Computed values

When Sc<sub>2</sub>Ni<sub>6</sub>B in Fm-3m, cubic is calculated with LDA, the near-Fermi-level density of states (DOS, window half-width ≈ 0.2 eV) is 0.699 states/eV per atom.
We ran LDA+U on BaPdC<sub>2</sub>O<sub>6</sub> in R-3m, rhombohedral and found that its near-Fermi-level density of states (DOS, window half-width ≈ 0.2 eV) is 0.237 states/eV per atom.
When MgTi<sub>2</sub>B<sub>6</sub> in P6/mmm, hexagonal is calculated with HSE06, the near-Fermi-level density of states (DOS, window half-width ≈ 0.2 eV) is 0.157 states/eV per atom.
When Al<sub>5</sub>SiS<sub>4</sub> in I4/m, tetragonal (at 4 GPa) is calculated with MGGAC, the near-Fermi-level density of states (DOS, window half-width ≈ 0.2 eV) is 0.236 states/eV per atom.
When RhSn2 in Fm-3m is calculated with vdW-DF3-opt2, the near-Fermi-level density of states (DOS, window half-width ≈ 0.2 eV) is 0.411 states/eV per atom, the Fermi-surface average of v<sub>F</sub> is 7.974 10⁵ m/s, the shear modulus (VRH average) is 30.58 GPa, the Young's modulus (Voigt–Reuss–Hill average) is 83.69 GPa, the stiffness matrix element C11 is 151.6 GPa and the stiffness matrix element C12 is 83.17 GPa.
We ran PBEsol on Gd<sub>4</sub>SnPTe<sub>2</sub> in P2/m, monoclinic and found that its near-Fermi-level density of states (DOS, window half-width ≈ 0.2 eV) is 0.861 states/eV per atom, its DOS spin polarization near E<sub>F</sub> is -60.84 % and its maximum site-projected spin moment is 6.905 μ_B.
When Pb<sub>2</sub>CdZnSe<sub>4</sub> in Pmmm, orthorhombic is calculated with r2SCAN, the near-Fermi-level density of states (DOS, window half-width ≈ 0.2 eV) is 0.165 states/eV per atom.
We ran r2SCAN on MnPd<sub>3</sub>Au<sub>4</sub> in Immm, orthorhombic and found that its near-Fermi-level density of states (DOS, window half-width ≈ 0.2 eV) is 0.328 states/eV per atom, its DOS spin polarization near E<sub>F</sub> is -21.21 % and its maximum site-projected spin moment is 4.245 μ_B.
When CdI2-type hafnium ditelluride (-3.6% biaxial strain in the (0001) plane, other dimensions held) is calculated with rev-vdW-DF2, the near-Fermi-level density of states (DOS, window half-width ≈ 0.2 eV) is 0.323 states/eV per atom, the Fermi-surface average of v<sub>F</sub> is 5.800 10⁵ m/s, the energy relative to the unstrained structure is 24.02 meV atom⁻¹ and the mean in-plane stress (negative in compression) is -3.721 GPa.
We ran WC on MgHf<sub>2</sub>N in C2/m, monoclinic and found that its near-Fermi-level density of states (DOS, window half-width ≈ 0.2 eV) is 0.632 states/eV per atom and its Fermi-surface average of v<sub>F</sub> is 3.464 10⁵ m/s.
When AuCu<sub>3</sub>Sn<sub>4</sub> in P-3m1, trigonal is calculated with r2SCAN, the near-Fermi-level density of states (DOS, window half-width ≈ 0.2 eV) is 0.311 states/eV per atom.
When Ga<sub>4</sub>PAsSb<sub>2</sub> in Cm, monoclinic (+6.75% shear strain between [001] and [010]) is calculated with PBEsol (remark: doubtful: the k-mesh, or the interpolation on it, may be too coarse), the near-Fermi-level density of states (DOS, window half-width ≈ 0.2 eV) is 0.048 states/eV per atom.
We ran LDA (VWN)+SOC on MgAu<sub>2</sub>Al in Fm-3m, cubic and found that its near-Fermi-level density of states (DOS, window half-width ≈ 0.2 eV) is 0.265 states/eV per atom.
When Pt<sub>2</sub>NiSi<sub>3</sub> in R3m, rhombohedral is calculated with SOGGA, the near-Fermi-level density of states (DOS, window half-width ≈ 0.2 eV) is 0.391 states/eV per atom.
We ran PBEsol+D3 on AlPbTe<sub>3</sub> in P-31m, trigonal and found that its near-Fermi-level density of states (DOS, window half-width ≈ 0.2 eV) is 0.632 states/eV per atom.
When Nb<sub>4</sub>Co<sub>3</sub> in P6/mmm, hexagonal is calculated with r2SCAN+rVV10, the near-Fermi-level density of states (DOS, window half-width ≈ 0.2 eV) is 0.901 states/eV per atom.
When MnFe7 in I4/mmm (+3.6% shear strain between [100] and [001]) is calculated with PBEsol, the near-Fermi-level density of states (DOS, window half-width ≈ 0.2 eV) is 0.992 states/eV per atom, the DOS spin polarization near E<sub>F</sub> is 42.87 %, the maximum site-projected spin moment is 2.253 μ_B, the energy relative to the unstrained structure is 6.362 meV atom⁻¹ and the σ<sub>shear</sub> is 5.269 GPa.
We ran r2SCAN on Ta5Nb4 in Fmmm (-1.5% uniaxial strain along [010]) and found that its near-Fermi-level density of states (DOS, window half-width ≈ 0.2 eV) is 1.289 states/eV per atom.
When MgZr<sub>3</sub>N in Pm-3m, cubic is calculated with MS1, the near-Fermi-level density of states (DOS, window half-width ≈ 0.2 eV) is 0.474 states/eV per atom.
We ran LDA on TiSnPtSe<sub>6</sub> in P3m1, trigonal (+2% uniaxial strain along [1-100], other dimensions held) and found that its near-Fermi-level density of states (DOS, window half-width ≈ 0.2 eV) is 0.238 states/eV per atom, its energy relative to the unstrained structure is 3.604 meV atom⁻¹ and its uniaxial stress σ (positive in tension) is 2.534 GPa.
When Cu3Au-type PdCu<sub>3</sub> (+1% uniaxial strain along [001]) is calculated with r2SCAN, the near-Fermi-level density of states (DOS, window half-width ≈ 0.2 eV) is 0.363 states/eV per atom, the Fermi-surface average of v<sub>F</sub> is 7.298 10⁵ m/s, the energy relative to the unstrained structure is 0.370 meV atom⁻¹ and the uniaxial stress σ (positive in tension) is 1.042 GPa.
When ordered Sn<sub>0.25</sub>Ge<sub>0.75</sub> in R3m, rhombohedral is calculated with vdW-DF3-opt2, the near-Fermi-level density of states (DOS, window half-width ≈ 0.2 eV) is 0.069 states/eV per atom.
We ran optB88-vdW on NbSn<sub>2</sub>Te<sub>3</sub>SSe<sub>2</sub> in Cm, monoclinic and found that its near-Fermi-level density of states (DOS, window half-width ≈ 0.2 eV) is 0.483 states/eV per atom.
When Nb<sub>3</sub>In in P4/mmm, tetragonal is calculated with r2SCAN, the near-Fermi-level density of states (DOS, window half-width ≈ 0.2 eV) is 0.602 states/eV per atom, the shear modulus (VRH average) is 60.66 GPa, the Young's modulus (Voigt–Reuss–Hill average) is 160.3 GPa, the stiffness matrix element C11 is 230.2 GPa, the stiffness matrix element C12 is 126.2 GPa and the stiffness matrix element C13 is 112.3 GPa.